Crystal  Symmetry  Method  Result
cubic AlHfNiRu  F-43m  r²SCAN  Hf 5d partial density of states at the Fermi level per eV per Hf atom 0.44; Ni 3d partial density of states at the Fermi level per eV per Ni atom 0.82; Ru 4d partial density of states at the Fermi level per eV per Ru atom 0.54; Al 3p partial density of states at the Fermi level per eV per Al atom 0.29
orthorhombic Ni2P3Sr3  Cmcm  r²SCAN  Sr 4d partial density of states at the Fermi level per eV per Sr atom 0.13; Ni 3d partial density of states at the Fermi level per eV per Ni atom 0.57; P 3p partial density of states at the Fermi level per eV per P atom 0.24
orthorhombic Mn2SnTe4  Pnma  r2SCAN+rVV10  Mn 3d partial density of states at the Fermi level per eV per Mn atom 0.033; Sn 5s partial density of states at the Fermi level per eV per Sn atom 0.057; Sn 5p partial density of states at the Fermi level per eV per Sn atom 0.005; Te 5s partial density of states at the Fermi level per eV per Te atom 0.001; Te 5p partial density of states at the Fermi level per eV per Te atom 0.066
orthorhombic S4ScY3  Cmmm  r²SCAN  Y 4d partial density of states at the Fermi level per eV per Y atom 0.67; Sc 3d partial density of states at the Fermi level per eV per Sc atom 1.07; S 3p partial density of states at the Fermi level per eV per S atom 0.074
orthorhombic C2CoPu  Amm2  r²SCAN  Pu 6d partial density of states at the Fermi level per eV per Pu atom 0.13; Pu 5f partial density of states at the Fermi level per eV per Pu atom 0.82; Co 3d partial density of states at the Fermi level per eV per Co atom 0.22; C 2p partial density of states at the Fermi level per eV per C atom 0.040
HfMoSn4  I4/mcm  r²SCAN  Hf 5d partial density of states at the Fermi level per eV per Hf atom 0.31; Mo 4d partial density of states at the Fermi level per eV per Mo atom 0.21; Sn 5s partial density of states at the Fermi level per eV per Sn atom 0.017; Sn 5p partial density of states at the Fermi level per eV per Sn atom 0.089
orthorhombic Ga3Rh  Cmcm  r²SCAN  Rh 4d partial density of states at the Fermi level per eV per Rh atom 0.35; Ga 4s partial density of states at the Fermi level per eV per Ga atom 0.062; Ga 4p partial density of states at the Fermi level per eV per Ga atom 0.21
tetragonal Cu2InSc2  P4/mbm  r²SCAN  Sc 3d partial density of states at the Fermi level per eV per Sc atom 1.05; Cu 3d partial density of states at the Fermi level per eV per Cu atom 0.092; In 5s partial density of states at the Fermi level per eV per In atom 0.029; In 5p partial density of states at the Fermi level per eV per In atom 0.39
Zr4Al2CN  P-3m1  r²SCAN  Zr 4d partial density of states at the Fermi level per eV per Zr atom 0.68; Al 3p partial density of states at the Fermi level per eV per Al atom 0.18; C 2p partial density of states at the Fermi level per eV per C atom 0.046; N 2p partial density of states at the Fermi level per eV per N atom 0.034
trigonal AlPrSi2  P-3m1  r²SCAN  Pr 5d partial density of states at the Fermi level per eV per Pr atom 0.36; Al 3p partial density of states at the Fermi level per eV per Al atom 0.10; Si 3p partial density of states at the Fermi level per eV per Si atom 0.14
monoclinic CuMg2Si2  C2/m  r²SCAN  Cu 3d partial density of states at the Fermi level per eV per Cu atom 0.095; Si 3p partial density of states at the Fermi level per eV per Si atom 0.38
rhombohedral BaCaGaRh  R3m  r2SCAN+rVV10  Ba 5d partial density of states at the Fermi level per eV per Ba atom 0.68; Ca 3d partial density of states at the Fermi level per eV per Ca atom 0.39; Rh 4d partial density of states at the Fermi level per eV per Rh atom 0.42; Ga 4s partial density of states at the Fermi level per eV per Ga atom 0.063; Ga 4p partial density of states at the Fermi level per eV per Ga atom 0.65
Ca2Pd5Cu5  Pmmm  r²SCAN  Ca 3d partial density of states at the Fermi level per eV per Ca atom 0.17; Pd 4d partial density of states at the Fermi level per eV per Pd atom 0.22; Cu 3d partial density of states at the Fermi level per eV per Cu atom 0.091
HfRh3Si2  C2/m  r²SCAN  Hf 5d partial density of states at the Fermi level per eV per Hf atom 0.68; Rh 4d partial density of states at the Fermi level per eV per Rh atom 0.44; Si 3p partial density of states at the Fermi level per eV per Si atom 0.27
Zr2Se3  P-31c  r²SCAN  Zr 4d partial density of states at the Fermi level per eV per Zr atom 0.87; Se 4p partial density of states at the Fermi level per eV per Se atom 0.083
monoclinic GaRuY4  C2/c  r²SCAN  Y 4d partial density of states at the Fermi level per eV per Y atom 0.88; Ru 4d partial density of states at the Fermi level per eV per Ru atom 0.32; Ga 4s partial density of states at the Fermi level per eV per Ga atom 0.025; Ga 4p partial density of states at the Fermi level per eV per Ga atom 0.46
monoclinic AsTe5Y5  C2/m  r2SCAN+rVV10  Y 4d partial density of states at the Fermi level per eV per Y atom 0.62; As 4s partial density of states at the Fermi level per eV per As atom 0.003; As 4p partial density of states at the Fermi level per eV per As atom 0.057; Te 5s partial density of states at the Fermi level per eV per Te atom 0.002; Te 5p partial density of states at the Fermi level per eV per Te atom 0.064
tetragonal Mo4TaV5  P4/mmm  r²SCAN  Ta 5d partial density of states at the Fermi level per eV per Ta atom 0.87; V 3d partial density of states at the Fermi level per eV per V atom 0.95; Mo 4d partial density of states at the Fermi level per eV per Mo atom 0.57
hexagonal Eu2Ga3Ir  P6_3/mmc  r²SCAN  Eu 5d partial density of states at the Fermi level per eV per Eu atom 0.50; Eu 4f partial density of states at the Fermi level per eV per Eu atom 0.94; Ir 5d partial density of states at the Fermi level per eV per Ir atom 0.51; Ga 4s partial density of states at the Fermi level per eV per Ga atom 0.038; Ga 4p partial density of states at the Fermi level per eV per Ga atom 0.40
tetragonal Ag3CuMg4  P4/mmm  r²SCAN  Cu 3d partial density of states at the Fermi level per eV per Cu atom 0.057; Ag 4d partial density of states at the Fermi level per eV per Ag atom 0.027
orthorhombic AuLa4Pd3  Pmm2  r²SCAN  La 5d partial density of states at the Fermi level per eV per La atom 1.05; La 4f partial density of states at the Fermi level per eV per La atom 0.11; Pd 4d partial density of states at the Fermi level per eV per Pd atom 0.10; Au 5d partial density of states at the Fermi level per eV per Au atom 0.060
GdY2PtAu2In3  Amm2  r²SCAN  Gd 5d partial density of states at the Fermi level per eV per Gd atom 0.56; Gd 4f partial density of states at the Fermi level per eV per Gd atom 0.031; Y 4d partial density of states at the Fermi level per eV per Y atom 0.57; Pt 5d partial density of states at the Fermi level per eV per Pt atom 0.14; Au 5d partial density of states at the Fermi level per eV per Au atom 0.053; In 5s partial density of states at the Fermi level per eV per In atom 0.024
Sc2Pd3Ga  P-3m1  r²SCAN  Sc 3d partial density of states at the Fermi level per eV per Sc atom 0.66; Pd 4d partial density of states at the Fermi level per eV per Pd atom 0.24; Ga 4s partial density of states at the Fermi level per eV per Ga atom 0.051; Ga 4p partial density of states at the Fermi level per eV per Ga atom 0.57
tetragonal EuH2MnN  P4/mmm  r²SCAN  Eu 5d partial density of states at the Fermi level per eV per Eu atom 0.12; Eu 4f partial density of states at the Fermi level per eV per Eu atom 1.00; Mn 3d partial density of states at the Fermi level per eV per Mn atom 0.72; N 2p partial density of states at the Fermi level per eV per N atom 0.17; H 1s partial density of states at the Fermi level per eV per H atom 0.044
rhombohedral CaCe3Rb3Se8  R-3m  r2SCAN+rVV10  Ca 3d partial density of states at the Fermi level per eV per Ca atom 0.005; Ce 5d partial density of states at the Fermi level per eV per Ce atom 0.005; Ce 4f partial density of states at the Fermi level per eV per Ce atom 4.87; Se 4p partial density of states at the Fermi level per eV per Se atom 0.004
tetragonal Ca4Ga5La  P4/mmm  r²SCAN  Ca 3d partial density of states at the Fermi level per eV per Ca atom 0.30; La 5d partial density of states at the Fermi level per eV per La atom 0.82; La 4f partial density of states at the Fermi level per eV per La atom 0.11; Ga 4s partial density of states at the Fermi level per eV per Ga atom 0.039; Ga 4p partial density of states at the Fermi level per eV per Ga atom 0.50
orthorhombic zirconium diphosphide (ZrP2)  Pnma  r²SCAN  Zr 4d partial density of states at the Fermi level per eV per Zr atom 0.18; P 3p partial density of states at the Fermi level per eV per P atom 0.073
cubic CuPd2Sb  Fm-3m  r²SCAN  Pd 4d partial density of states at the Fermi level per eV per Pd atom 0.35; Cu 3d partial density of states at the Fermi level per eV per Cu atom 0.15; Sb 5s partial density of states at the Fermi level per eV per Sb atom 0.31; Sb 5p partial density of states at the Fermi level per eV per Sb atom 0.51
tetragonal AuNdSb2  P4/nmm  r2SCAN+rVV10  Nd 5d partial density of states at the Fermi level per eV per Nd atom 0.25; Au 5d partial density of states at the Fermi level per eV per Au atom 0.072; Sb 5s partial density of states at the Fermi level per eV per Sb atom 0.029; Sb 5p partial density of states at the Fermi level per eV per Sb atom 0.35
VRu2Rh5  Fmm2  r²SCAN  V 3d partial density of states at the Fermi level per eV per V atom 1.14; Ru 4d partial density of states at the Fermi level per eV per Ru atom 1.18; Rh 4d partial density of states at the Fermi level per eV per Rh atom 0.90
tetragonal DyIn2Ni9  P4/mbm  r²SCAN  Dy 5d partial density of states at the Fermi level per eV per Dy atom 0.30; Ni 3d partial density of states at the Fermi level per eV per Ni atom 0.82; In 5s partial density of states at the Fermi level per eV per In atom 0.060; In 5p partial density of states at the Fermi level per eV per In atom 0.25
WRh2Pd4  C2/m  r²SCAN  W 5d partial density of states at the Fermi level per eV per W atom 0.74; Rh 4d partial density of states at the Fermi level per eV per Rh atom 0.81; Pd 4d partial density of states at the Fermi level per eV per Pd atom 0.46